Calculated properties

[HSE06 (partly with r2SCAN force constants) + T-matrix and Boltzmann transport] 4H-silicon carbide, chromium at the silicon position, 4H, Si(h) site, neutral charge state, 2 unpaired electrons, defect concentration 1×10²⁰ cm⁻³ (remark: the same calculation in r2SCAN missed its lab check; leaves out scattering by the defect's spin or reorientation; from a small supercell, whose images affect the defect strongly): mean phonon-defect scattering rate from the force-constant change alone (2 THz) = 0.069 ns⁻¹, mean phonon-defect scattering rate from the force-constant change alone (3 THz) = 0.35 ns⁻¹, mean phonon-defect scattering rate from the force-constant change alone (4 THz) = 1.1 ns⁻¹, mean phonon-defect scattering rate from the force-constant change alone (6 THz) = 6.5 ns⁻¹, mean phonon-defect scattering rate from the force-constant change alone (8 THz) = 50 ns⁻¹, mean phonon-defect scattering rate from the force-constant change alone (12 THz) = 34 ns⁻¹